cubic MgPd₂Cu (Fm3̄m, cubic) was studied in WC, where its average DOS within approximately ±0.2 eV of the Fermi level equals 0.185 states/eV per atom and its average electron speed at the Fermi level equals 9.367 10⁵ m/s. Within rVV10+SOC, trigonal ordered VS₀.₅Se₀.₅Te (P3m1, trigonal) is found to have a magnetization M of 0.36 Bohr magnetons per atom. Within RPA@r²SCAN, cubic LaYInAl (F4̄3m, cubic) is found to have an enthalpy of formation of -0.50 eV/atom. Within SevenNet-l3i5 (machine-learned potential), antiperovskite La₃InO (+0.75% uniaxial strain along [110]) is found to have a mean atomic volume of 26.8 Å³/atom. tetragonal LaIrSn₃ (I4mm, tetragonal) was studied in DFT (PBEsol), where its average DOS within approximately ±0.2 eV of the Fermi level equals 0.349 states/eV per atom, its shear modulus (VRH average) equals 26.02 GPa, its Young's modulus E in the Hill approximation equals 71.15 GPa, its c11 equals 146.8 GPa, its c12 equals 50.78 GPa and its c13 equals 67.65 GPa. trigonal In₆PN₄Sb (P3m1, trigonal) was studied in DFT (r2SCAN), where its average DOS within approximately ±0.4 eV of the Fermi level equals 0.138 states/eV per atom. Within mBJ, tetragonal barium sulfate (I4₁/amd, tetragonal) (remark: doubtful) is found to have a hole conductivity effective mass (directional harmonic mean) of 8.359 m_0. monoclinic nickel(II) tungstate (P2/c, monoclinic) was studied in r²SCAN+SOC (remark: not the ground state), where its magnetization M equals 0.33 Bohr magnetons per atom. Within r²SCAN+SOC, monoclinic La₃YSc₂Se₃S₃ (Cm, monoclinic) is found to have a mean atomic volume of 23.4 Å³/atom. Within GAM, rhombohedral YCd₂NbO₆ (R3, rhombohedral) is found to have a hole conductivity effective mass (directional harmonic mean) of 2.264 m_0. Within hybrid DFT (HSE06), trigonal Ba₂SrCd₂ (P3̄m1, trigonal) is found to have an average DOS within approximately ±0.2 eV of the Fermi level of 1.005 states/eV per atom, a shear modulus (VRH average) of 8.39 GPa, a Young's modulus E in the Hill approximation of 21.03 GPa, a c11 of 26.08 GPa, a c12 of 10.14 GPa and a c13 of 8.95 GPa. cubic As₄SiS₈ (F4̄3m, cubic) (at 0.5 GPa) was studied in hybrid DFT (HSE06), where its calculated smallest valence-to-conduction band gap at the same k-point equals 2.362 eV.